First-principles data

| compound | case | functional | remark | result |
|---|---|---|---|---|
| tetragonal polymorph of ZrO₂ (P42/nmc) with cerium replacing 6.25% of the host cations | epitaxially strained to the (111) plane of the polar phase at -3% biaxial strain, in its own lowest-energy orientation, single Zr₃₀Ce₂O₆₄ SQS | HSE06 on r2SCAN+rVV10 geometries | not checked against measurements; the tetragonal cell is distorted, and is tetragonal only on average | theoretical band gap (counting any defect levels) 4.16 eV |
| wurtzite AlN with Zn on 8.33% of the cation sites and Si on 8.33% of the cation sites | (0001) film at -2% biaxial strain, one quasi-random Al40Zn4Si4N48 cell, uniform polarization reversal through the layered hexagonal structure | HSE06 on r2SCAN+rVV10 geometries | - | theoretical band gap (at the transition state) 4.49 eV |
| nonstoichiometric wurtzite-type Zn₀.₆₇Mg₀.₃₃O in which 6.25% of the oxygen positions are left empty and uncompensated | cell relaxed to zero stress, single Zn₃₂Mg₁₆O₄₅ SQS, lowest-energy polarization inversion path found with no imposed uniformity, 48 f.u. | HSE06 on r2SCAN+rVV10 geometries | - | theoretical band gap (at the transition state) 3.40 eV |
| tetragonal (P42/nmc) HfO2 | clamped to the polar phase's (011) plane at +3% biaxial strain, in its own lowest orientation | r2SCAN | not checked against measurements; the tetragonal cell is distorted, and is tetragonal only on average | theoretical band gap 4.71 eV |
| m-phase ZrO₂ (P21/c) containing scandium at 6.25% and molybdenum at 3.12% of all cations | fully relaxed, single Zr₂₉Sc₂MoO₆₄ SQS | r2SCAN+rVV10 | not checked against measurements | theoretical band gap (counting any defect levels) 2.15 eV |
| Ca-doped polar orthorhombic ZrO₂ (Pca2₁) with Ca on 3.12% of cation sites and charge-compensating vacancies on 1.56% of O sites | unstressed, a single quasi-random Zr₃₁CaO₆₃ supercell, uniform P reversal in which polar and spacer layers trade places | HSE06 on r2SCAN+rVV10 geometries | - | theoretical band gap (at the transition state) 5.27 eV |
| Al-doped polar orthorhombic HfO₂ (Pca2₁) with Al on 6.25% of cation sites and charge-compensating vacancies on 1.56% of O sites | fully relaxed, single Hf₃₀Al₂O₆₃ SQS | HSE06 | not checked against measurements | theoretical band gap (counting any defect levels) 5.42 eV |
| a parallel bilayer of CdI2-type ZnCl2 on H-MoTe2 in AbA CaB stacking | sites lettered from the bottom, anions in capitals, strained to a common lattice | optB86b-vdW | not checked against measurements | theoretical band gap 1.13 eV |
| rock salt AlN with Mg on 25% of the cation sites and Zr on 25% of the cation sites | stress-free, one quasi-random Al24Mg12Zr12N48 cell | HSE06 on r2SCAN+rVV10 geometries | this method missed its lab check | theoretical band gap (counting any defect levels) 2.38 eV |
| tetragonal P42/nmc Hf₀.₅Zr₀.₅O₂ co-doped with Y on 6.25% of cation sites and F on 3.12% of anion sites | fully relaxed, single Hf₁₅Zr₁₅Y₂O₆₂F₂ SQS | HSE06 | not checked against measurements; the tetragonal cell is distorted, and is tetragonal only on average | theoretical band gap (counting any defect levels) 5.88 eV |
| tetragonal (P42/nmc) Hf0.5Zr0.5O2 with Dy on 6.25% of the cation sites and compensating vacancies on 1.56% of the O sites | stress-free, one quasi-random Hf15Zr15Dy2O63 cell | HSE06 | not checked against measurements; 4f levels left out | theoretical band gap (counting any defect levels) 5.84 eV |
| tetragonal (P42/nmc) ZrO2 with Co on 6.25% of the cation sites and compensating vacancies on 3.12% of the O sites | stress-free, one quasi-random Zr30Co2O62 cell | LDA | not checked against measurements | theoretical band gap (counting any defect levels) 0.63 eV |
| w-AlN:Y with Y at 16.7% of cation sites | (0001)-oriented film at 0% epitaxial strain, biaxial, one Al₄₀Y₈N₄₈ special quasirandom structure, uniform switching through the hexagonal layered (h-BN-type) phase | HSE06 on r2SCAN+rVV10 geometries | - | theoretical band gap (at the transition state) 3.28 eV |
| Ca-doped polar orthorhombic ZrO₂ (Pca2₁) with Ca on 3.12% of cation sites and charge-compensating vacancies on 1.56% of O sites | epitaxially strained to the (001) plane of the polar phase at +3% biaxial strain, in its own lowest-energy orientation, single Zr₃₁CaO₆₃ SQS | LDA | not checked against measurements | theoretical band gap (counting any defect levels) 3.50 eV |
| rock salt-type AlN:Sc (33.3% of cations) | fully relaxed, single Al₃₂Sc₁₆N₄₈ SQS | r2SCAN+rVV10 | the same calculation in HSE06 missed its lab check | theoretical band gap (counting any defect levels) 1.71 eV |
| zirconium-doped HfO₂ in the polar Pca2_1 phase, Zr on 75% of cation sites | fully relaxed, single Zr₂₄Hf₈O₆₄ SQS | HSE06 | - | theoretical band gap (counting any defect levels) 5.65 eV |
| h-BN-like bulk AlN (layers kept flat) with 12.5% of the cations replaced by Zn and 4.17% of the N atoms removed for charge compensation | fully relaxed, single Al₄₂Zn₆N₄₆ SQS | r2SCAN | the same calculation in HSE06 missed its lab check | theoretical band gap (counting any defect levels) 0.69 eV |
| wurtzite GaN with La on 8.33% of the cation sites | (0001) film at 0% biaxial strain, one quasi-random Ga44La4N48 cell, uniform polarization reversal through the layered hexagonal structure | HSE06 on r2SCAN+rVV10 geometries | - | theoretical band gap (at the transition state) 2.79 eV |
| wurtzite Al₀.₇₅Sc₀.₂₅N doped with Ge (18.8% of cation sites), charge-compensated by cation vacancies (6.25% of cation sites) | fully relaxed, single Al₂₄Sc₁₂Ge₉N₄₈ SQS | HSE06 on r2SCAN+rVV10 geometries | this method missed its lab check | theoretical band gap (counting any defect levels) 3.62 eV |
| tetragonal (P42/nmc) HfO2 with Gd on 6.25% of the cation sites and compensating vacancies on 1.56% of the O sites | clamped to the polar phase's (111) plane at 0% biaxial strain, in its own lowest orientation, one quasi-random Hf30Gd2O63 cell | r2SCAN+rVV10 | not checked against measurements; the tetragonal cell is distorted, and is tetragonal only on average; 4f levels left out | theoretical band gap (counting any defect levels) 4.96 eV |
| polar orthorhombic (Pca21) HfO2 with La on 3.12% of the cation sites, Al on 3.12% of the cation sites and compensating vacancies on 1.56% of the O sites | stress-free, one quasi-random Hf30LaAlO63 cell | r2SCAN | not checked against measurements | theoretical band gap (counting any defect levels) 4.13 eV |
| polar orthorhombic (Pca21) HfO2 with Mg on 3.12% of the cation sites and compensating vacancies on 1.56% of the O sites | (111) film at -3% biaxial strain, one quasi-random Hf31MgO63 cell | HSE06 on r2SCAN+rVV10 geometries | not checked against measurements | theoretical band gap (counting any defect levels) 5.42 eV |
| w-AlN:B with B at 8.33% of cation sites | (0001) film, εxx = εyy = -2%, single SQS cell (Al₄₄B₄N₄₈), lowest unconstrained switching pathway found, 48 f.u. switched | HSE06 on r2SCAN+rVV10 geometries | - | theoretical band gap (at the transition state) 5.46 eV |
| Ba-doped tetragonal (P42/nmc) HfO₂ with Ba on 3.12% of cation sites and compensating vacancies on 1.56% of O sites | epitaxially strained to the (001) plane of the polar phase at +2% biaxial strain, in its own lowest-energy orientation, single Hf₃₁BaO₆₃ SQS | HSE06 on r2SCAN+rVV10 geometries | not checked against measurements; the tetragonal cell is distorted, and is tetragonal only on average | theoretical band gap (counting any defect levels) 5.73 eV |